BaMg2PtAu [I4mm], neutral Pt-on-Au antisite defect, 25-atom supercell
functional: rev-vdW-DF2
near-Fermi-level density of states (DOS, window half-width ≈ 0.4 eV): 0.401 states/eV per atom

MoRhP [Pnma]
functional: HSE06
near-Fermi-level density of states (DOS, window half-width ≈ 0.4 eV): 0.256 states/eV per atom

Sc2Ir3Ga [P-3m1]
functional: PBEsol
near-Fermi-level density of states (DOS, window half-width ≈ 0.4 eV): 0.172 states/eV per atom
G_VRH: 95.56 GPa
modulus of elasticity (Hill average): 247.7 GPa
C11: 335.2 GPa
C12: 139.6 GPa
C13: 132.2 GPa

GdPdIn [P31m], neutral vacant In site, 27-atom supercell
functional: TASK
near-Fermi-level density of states (DOS, window half-width ≈ 0.4 eV): 0.500 states/eV per atom
near-E_F spin polarization: 1.44 %
net μ_spin per cell: 68.19 μ_B
maximum spin magnetic moment on a single atom: 6.923 μ_B

dinickel germanide (Ni2Ge) [P63/mmc], Mo atom occupying a Ge lattice site, Mo doping level: 25%
functional: PBEsol
near-Fermi-level density of states (DOS, window half-width ≈ 0.4 eV): 0.754 states/eV per atom

BaPd2Zn2 [Fmmm]
functional: HSE06
near-Fermi-level density of states (DOS, window half-width ≈ 0.4 eV): 0.306 states/eV per atom

KBa3Nb4O12 [P4/mmm], neutral vacant Ba site (site 3 of 3), 40-atom supercell
functional: PBEsol
near-Fermi-level density of states (DOS, window half-width ≈ 0.4 eV): 0.183 states/eV per atom

titanium disilicide (TiSi2) [P3212], Mo atom occupying a Si lattice site, site fraction 1/18
functional: r²SCAN
near-Fermi-level density of states (DOS, window half-width ≈ 0.4 eV): 0.448 states/eV per atom

Y4GeBi2Te [P2/m], neutral vacant Bi site (site 1 of 2), 32-atom supercell
functional: LDA
near-Fermi-level density of states (DOS, window half-width ≈ 0.4 eV): 0.310 states/eV per atom

Ba3Pb5 [Cmcm]
functional: vdW-DF3-opt1
near-Fermi-level density of states (DOS, window half-width ≈ 0.4 eV): 0.511 states/eV per atom

URuB4 [Cmmm], neutral B vacancy (site 3 of 3), 24-atom cell
functional: HSE06
near-Fermi-level density of states (DOS, window half-width ≈ 0.4 eV): 0.448 states/eV per atom

Ba2Pt4Ga3Sn [P-4m2], neutral Sn-on-Pt antisite defect (site 2 of 3), 30-atom supercell
functional: r²SCAN
near-Fermi-level density of states (DOS, window half-width ≈ 0.4 eV): 0.460 states/eV per atom

BaInBi4 [F-43m], Sb atom occupying a Bi lattice site, Sb doping level: 25%
functional: SCAN+rVV10
remark: doubtful: the cells may differ in a second way, such as a distortion that only some of them made, so their differences needn't come from the stated change
near-Fermi-level density of states (DOS, window half-width ≈ 0.4 eV): 0.440 states/eV per atom

fcc metallic silver, substitutional In, site fraction 1/27
functional: WC
remark: doubtful
near-Fermi-level density of states (DOS, window half-width ≈ 0.4 eV): 0.317 states/eV per atom

CaAg11Zn [P-1], neutral Zn-on-Ag antisite defect (next to 12 Ag, 1 Ca and 1 Zn), 26-atom supercell
functional: HSE06
near-Fermi-level density of states (DOS, window half-width ≈ 0.4 eV): 0.278 states/eV per atom

Sc2Ni5Cu5 [Pmmm], neutral vacant Ni site (next to 5 Cu and 3 Ni), 24-atom supercell
functional: PBEsol
near-Fermi-level density of states (DOS, window half-width ≈ 0.4 eV): 0.711 states/eV per atom

D024 TiPt3 [P63/mmc]
functional: HSEsol
near-Fermi-level density of states (DOS, window half-width ≈ 0.4 eV): 0.249 states/eV per atom

TiPt8 [I4/mmm], Li atom occupying a Pt lattice site (next to 11 Pt and 1 Ti), Li doping level: 12.5%
functional: PBEsol
near-Fermi-level density of states (DOS, window half-width ≈ 0.4 eV): 0.709 states/eV per atom

Sc5Ti3N8 [R-3m], neutral vacant N site (next to 3 Sc and 3 Ti), 32-atom supercell
functional: HSEsol
near-Fermi-level density of states (DOS, window half-width ≈ 0.4 eV): 0.221 states/eV per atom

Ca3Ga2Ge2 [Immm]
functional: LDA
near-Fermi-level density of states (DOS, window half-width ≈ 0.4 eV): 0.297 states/eV per atom

Y3BiTe2 [C2/m], Gd atom occupying an Y lattice site (site 2 of 2), site fraction 1/15
functional: r²SCAN
near-Fermi-level density of states (DOS, window half-width ≈ 0.4 eV): 0.496 states/eV per atom
near-E_F spin polarization: -8.05 %
net μ_spin per cell: 7.12 μ_B
maximum spin magnetic moment on a single atom: 7.149 μ_B

Ti2AlSn [P4/mmm], neutral interstitial Al, 32-atom supercell
functional: HSE12s
near-Fermi-level density of states (DOS, window half-width ≈ 0.4 eV): 0.489 states/eV per atom

Au6AgIn3 [P21/m]
functional: optB86b-vdW
near-Fermi-level density of states (DOS, window half-width ≈ 0.4 eV): 0.299 states/eV per atom

Sc6ZnSb2 [P-62m], Hf atom occupying a Sc lattice site (12-fold site), Hf doping level: 8.33%
functional: SG4
near-Fermi-level density of states (DOS, window half-width ≈ 0.4 eV): 1.255 states/eV per atom

WMoPtAl9 [P312], neutral vacant Al site (site 3 of 4), 36-atom supercell
functional: r²SCAN
near-Fermi-level density of states (DOS, window half-width ≈ 0.4 eV): 0.435 states/eV per atom

CaIrAl4Si2 [P4/mmm], Ni atom occupying a Si lattice site, site fraction 1/8
functional: HSE06
near-Fermi-level density of states (DOS, window half-width ≈ 0.4 eV): 0.232 states/eV per atom

hexagonal yttrium disilicide, Li atom occupying a Si lattice site, Li doping level: 12.5%
functional: r2SCAN+SOC
near-Fermi-level density of states (DOS, window half-width ≈ 0.4 eV): 0.346 states/eV per atom

Ti10VSb5 [C2], neutral V-on-Sb antisite (next to 10 Ti), 32-atom cell
functional: HSE06
near-Fermi-level density of states (DOS, window half-width ≈ 0.4 eV): 0.625 states/eV per atom

NiTa2Se6, Bi atom occupying a Se lattice site (site 2 of 3) in a sheet, site fraction 1/18
functional: PBEsol
near-Fermi-level density of states (DOS, window half-width ≈ 0.4 eV): 0.309 states/eV per atom

InSn3Se4 [P4/mmm], neutral vacant Se site (next to 6 Sn), 32-atom supercell
functional: HSE06
near-Fermi-level density of states (DOS, window half-width ≈ 0.4 eV): 0.203 states/eV per atom

CaNi3Si2 [P6/mmm], Ge atom occupying a Si lattice site, site fraction 1/12
functional: PBEsol
near-Fermi-level density of states (DOS, window half-width ≈ 0.4 eV): 0.557 states/eV per atom

La2FePdO6 [R-3], neutral vacant La site, 30-atom supercell
functional: r2SCAN+rVV10
remark: not the ground state
near-Fermi-level density of states (DOS, window half-width ≈ 0.4 eV): 0.054 states/eV per atom
near-E_F spin polarization: -7.40 %
net μ_spin per cell: 15 μ_B
maximum spin magnetic moment on a single atom: 3.857 μ_B